{"formula": "As₂Sr₅Te₂", "sg": "Cmcm", "xc": "r2SCAN+rVV10", "volumetric mass density [g/cm3]": 4.27, "energy above the convex hull of competing phases [meV per atom]": 67, "cohesive energy Ec [eV per atom]": 3.92}